ScYSi₄CN₆ (#186)
functional: r2SCAN + spin-orbit coupling
hole-band spin splitting: 0.00 meV
conduction-band spin splitting: 19 meV

LaBaAs₂Se₆ (#14)
functional: r2SCAN + spin-orbit coupling
hole-band spin splitting: 0.00 meV
valence-band spin-splitting coefficient α: 0.00 eV Å
conduction-band spin splitting: 0.00 meV
conduction-band spin-splitting constant α: 0.00 eV Å

C₈H₈Cu₃I₃N₆S (#2)
functional: r2SCAN + spin-orbit coupling
hole-band spin splitting: 0.00 meV
valence-band spin-splitting coefficient α: 0.00 eV Å
conduction-band spin splitting: 0.00 meV
conduction-band spin-splitting constant α: 0.00 eV Å

LiTlHPO3 (C2)
functional: r2SCAN + spin-orbit coupling
hole-band spin splitting: 3 meV
conduction-band spin splitting: 270 meV

LuPb₄Sb₃O₁₃ (#160)
functional: r2SCAN + spin-orbit coupling
hole-band spin splitting: 2 meV
valence-band spin-splitting coefficient α: 0.07 eV Å
conduction-band spin splitting: 0.00 meV

ScPaBa₂As₄ (#10)
functional: r2SCAN + spin-orbit coupling
hole-band spin splitting: 0.00 meV
valence-band spin-splitting coefficient α: 0.00 eV Å
conduction-band spin splitting: 0.00 meV
conduction-band spin-splitting constant α: 0.00 eV Å

SnPbMg₂Cs₄ (#38)
functional: r2SCAN + spin-orbit coupling
hole-band spin splitting: 21 meV
conduction-band spin splitting: 0.00 meV
conduction-band spin-splitting constant α: 0.11 eV Å

CuRb₂GeCl₅ (#36)
functional: r2SCAN + spin-orbit coupling
hole-band spin splitting: 10 meV
valence-band spin-splitting coefficient α: 0.23 eV Å
conduction-band spin splitting: 8 meV

C15H20N2O (Cc)
functional: r2SCAN + spin-orbit coupling
hole-band spin splitting: 0.00 meV
conduction-band spin splitting: 0.00 meV

PtOF₂ (#29)
functional: r2SCAN + spin-orbit coupling
hole-band spin splitting: 57 meV
valence-band spin-splitting coefficient α: 0.28 eV Å
conduction-band spin splitting: 7 meV
conduction-band spin-splitting constant α: 0.13 eV Å

Mg₂Ba₂As₂O (#194)
functional: r2SCAN + spin-orbit coupling
hole-band spin splitting: 0.00 meV
valence-band spin-splitting coefficient α: 0.00 eV Å
conduction-band spin splitting: 0.00 meV
conduction-band spin-splitting constant α: 0.00 eV Å

Rb₂PO₃ (#12)
functional: r2SCAN + spin-orbit coupling
hole-band spin splitting: 0.00 meV
valence-band spin-splitting coefficient α: 0.00 eV Å
conduction-band spin splitting: 0.00 meV
conduction-band spin-splitting constant α: 0.00 eV Å

Ba₅P₂O₂ (#69)
functional: r2SCAN + spin-orbit coupling
hole-band spin splitting: 0.00 meV
valence-band spin-splitting coefficient α: 0.00 eV Å
conduction-band spin splitting: 0.00 meV
conduction-band spin-splitting constant α: 0.00 eV Å

C₁₂H₁₄MoO₃Si (#2)
functional: r2SCAN + spin-orbit coupling
hole-band spin splitting: 0.00 meV
valence-band spin-splitting coefficient α: 0.00 eV Å
conduction-band spin splitting: 0.00 meV
conduction-band spin-splitting constant α: 0.00 eV Å

AlLiCs₂Sb₂ (#72)
functional: r2SCAN + spin-orbit coupling
hole-band spin splitting: 0.00 meV
valence-band spin-splitting coefficient α: 0.00 eV Å
conduction-band spin splitting: 0.00 meV
conduction-band spin-splitting constant α: 0.00 eV Å

C₄₀H₃₂N₂O₂ (#5)
functional: r2SCAN + spin-orbit coupling
hole-band spin splitting: 0.00 meV
conduction-band spin splitting: 0.00 meV